Simulation summary

r²SCAN+rVV10 predicts that Ag2K2GeS4 (No. 70) has a minimum site-exchange energy of two unlike atoms of 1.21 eV.
DFT-r2SCAN gives La3Si4 (No. 71) (remark: another defect is cheaper) a minimum site-exchange energy of two unlike atoms of 3.92 eV.
DFT-r2SCAN gives HfCaSb2 (No. 166) a minimum site-exchange energy of two unlike atoms of 1.15 eV.
r²SCAN+rVV10 gives stannite-type MnCu2GeTe4 a minimum site-exchange energy of two unlike atoms of 0.16 eV.
DFT-r2SCAN predicts that ScInO (R-3m) has a minimum site-exchange energy of two unlike atoms of 2.90 eV.
DFT-r2SCAN predicts that Al3Ir4Li (No. 229) (elements: metals) has a minimum site-exchange energy of two unlike atoms of -0.07 eV.
DFT-r2SCAN gives SnPdMg (No. 216) a minimum site-exchange energy of two unlike atoms of 0.69 eV.
r²SCAN+rVV10 predicts that InKSb4 (No. 62) has a minimum site-exchange energy of two unlike atoms of 0.87 eV.